## Ni2Cu3Bi3 (P3)
r2SCAN+rVV10 results
density: 9.69 g/cc
E_compound − E_competing phases: 42 meV/atom
E_coh per atom: 3.69 eV/atom
Fermi-level density of states: 0.49 per eV per atom

## CoMoMg (P4/nmm)
r²SCAN results
density: 6.28 g/cc
E_compound − E_competing phases: 156 meV/atom
E_coh per atom: 3.87 eV/atom
Fermi-level density of states: 0.80 per eV per atom

## AlCo2CaSi2 (Pmm2)
r²SCAN results
density: 4.42 g/cc
E_compound − E_competing phases: 102 meV/atom
E_coh per atom: 4.52 eV/atom
Fermi-level density of states: 0.43 per eV per atom

## Ti5Fe5RbF36 (P2/m)
r2SCAN+U results
density: 2.98 g/cc

## AlMgSb (P3m1)
r2SCAN+rVV10 results
density: 3.91 g/cc
E_compound − E_competing phases: 64 meV/atom
E_coh per atom: 3.05 eV/atom
Fermi-level density of states: 0.12 per eV per atom

## Co2Sr3O5Br2 (C2)
r2SCAN+U+rVV10 results
density: 4.60 g/cc
E_compound − E_competing phases: 57 meV/atom

## CaFe4As12 (Im-3), no spin
r²SCAN results
density: 6.80 g/cc
E_coh per atom: 3.48 eV/atom
Fermi-level density of states: 1.156 per eV per atom

## PtBi2O6 (P312)
r2SCAN+rVV10 results
density: 9.47 g/cc
E_compound − E_competing phases: 63 meV/atom
E_coh per atom: 4.14 eV/atom

## WAl2N4 (R-3)
r²SCAN results
density: 5.36 g/cc
E_compound − E_competing phases: 54 meV/atom
E_coh per atom: 5.98 eV/atom

## Ca2MoCu (Cmcm)
r²SCAN results
density: 3.65 g/cc
E_compound − E_competing phases: 86 meV/atom
E_coh per atom: 3.40 eV/atom
Fermi-level density of states: 0.68 per eV per atom

## Ca4O3 (Pm-3m)
r²SCAN results
density: 3.01 g/cc
E_compound − E_competing phases: 121 meV/atom
E_coh per atom: 5.05 eV/atom
Fermi-level density of states: 0.02 per eV per atom

## WNbAlMgN4 (P3m1)
r²SCAN results
density: 8.24 g/cc
E_compound − E_competing phases: 119 meV/atom
E_coh per atom: 6.02 eV/atom

## Nb8C (P21/m)
r²SCAN results
density: 8.32 g/cc
E_compound − E_competing phases: 23 meV/atom
E_coh per atom: 6.74 eV/atom
Fermi-level density of states: 1.03 per eV per atom

## MoCoF5 (P-1)
r2SCAN+U results
density: 4.19 g/cc

## AlMo2N5 (P-3), no spin
r²SCAN results
density: 4.27 g/cc
E_coh per atom: 5.50 eV/atom
Fermi-level density of states: 0.159 per eV per atom

## Bi5Ta3 (Cccm)
r2SCAN+rVV10 results
density: 11.53 g/cc
E_compound − E_competing phases: 22 meV/atom
E_coh per atom: 4.70 eV/atom
Fermi-level density of states: 0.48 per eV per atom

## Cu2RhTi2Ge2Si2 (Cmce)
r²SCAN results
density: 6.80 g/cc
E_compound − E_competing phases: 233 meV/atom
E_coh per atom: 4.72 eV/atom
Fermi-level density of states: 0.50 per eV per atom

## MnTi2Ge (F-43m)
r²SCAN results
density: 6.23 g/cc
E_compound − E_competing phases: 239 meV/atom
E_coh per atom: 4.41 eV/atom
Fermi-level density of states: 0.80 per eV per atom

## RbLuGeTeO7 (Ima2)
PBEsol results
density: 6.96 g/cc
E_compound − E_competing phases: 65 meV/atom

## La2SbSe (R-3m)
r²SCAN results
density: 6.23 g/cc
E_compound − E_competing phases: 3 meV/atom
Fermi-level density of states: 0.43 per eV per atom

## Ti2MgCN2 (P-3m1)
r²SCAN results
density: 4.47 g/cc
E_compound − E_competing phases: 38 meV/atom
E_coh per atom: 6.06 eV/atom
Fermi-level density of states: 0.09 per eV per atom

## V2SiO4 (Fd-3m)
r2SCAN+U results
density: 4.61 g/cc
E_compound − E_competing phases: -43 meV/atom

## Ni9Hf2Ge (R3m)
r²SCAN results
density: 10.77 g/cc
E_compound − E_competing phases: 42 meV/atom
E_coh per atom: 5.25 eV/atom
Fermi-level density of states: 0.50 per eV per atom

## AuGe2BO6 (P1), no spin
r²SCAN results
density: 4.93 g/cc
E_coh per atom: 5.08 eV/atom

## Sn4Si (I41/a)
r²SCAN results
density: 5.25 g/cc
E_compound − E_competing phases: 68 meV/atom
E_coh per atom: 3.47 eV/atom
Fermi-level density of states: 0.00 per eV per atom

## Al2FeMnTh (I-4m2)
r²SCAN results
density: 6.87 g/cc
E_compound − E_competing phases: 146 meV/atom
E_coh per atom: 4.39 eV/atom
Fermi-level density of states: 0.51 per eV per atom

## Ru2AgP3 (Pmn21)
r2SCAN+rVV10 results
density: 7.23 g/cc
E_compound − E_competing phases: 291 meV/atom
E_coh per atom: 4.81 eV/atom
Fermi-level density of states: 0.40 per eV per atom

## ScBa2SbO6 (Fm-3m)
r²SCAN results
density: 6.42 g/cc
E_compound − E_competing phases: -126 meV/atom
E_coh per atom: 5.72 eV/atom
experiment: ScBa2SbO6 (tetragonal): density 6.54 g/cm³

## Zr2SiN4 (Pmma)
r²SCAN results
density: 5.33 g/cc
E_compound − E_competing phases: 80 meV/atom
E_coh per atom: 6.58 eV/atom
Fermi-level density of states: 0.10 per eV per atom

## GeSeS2 (P-1)
r²SCAN results
density: 3.13 g/cc
E_coh per atom: 3.30 eV/atom

## FeLi2O3 (P21/c)
r2SCAN+U results
density: 3.88 g/cc
E_compound − E_competing phases: -1 meV/atom

## Pd11Ni2Sb2 (C2/m)
r²SCAN results
density: 11.22 g/cc
E_compound − E_competing phases: 37 meV/atom
E_coh per atom: 4.18 eV/atom
Fermi-level density of states: 0.60 per eV per atom